First-principles data

[HSE06 hybrid DFT] trigonal MoSe3TeW in P3m1, trigonal, P_Te, 1 in 4 (remark: doubtful): net spin magnetization integrated over the cell = 0.500 μB, largest single-site spin moment (m_max) = 0.092 μB
[DFT (PBEsol)] rhombohedral Al2N5Sc2Y in R3m, rhombohedral, neutral v_Sc (site 1 of 2), 40-atom cell (remark: doubtful): net spin magnetization integrated over the cell = 0.219 μB, largest single-site spin moment (m_max) = 0.100 μB